First-principles data

## rhombohedral Na4CoGa3O8 (space group R-3m, No. 166)
r²SCAN+rVV10 results
shear modulus: 105 GPa
E: 259 GPa

## trigonal Na2V3O7 (space group P-3, No. 147)
r²SCAN+U results
shear modulus: 32 GPa
E: 82 GPa

## orthorhombic TiGeO4 (space group Pmn21, No. 31)
r2SCAN results
shear modulus: 132 GPa
E: 335 GPa

## KCo2As2 (space group I4/mmm)
r2SCAN results
shear modulus: 36 GPa
E: 87 GPa